DFT results

La3FeO6 in Cmc21 by the RPA on the spins' coupling (on r²SCAN+U's orbitals) (remark: too small to rank the orders) => energy of antiparallel relative to parallel spins in the random phase approximation 0.0 meV per magnetic atom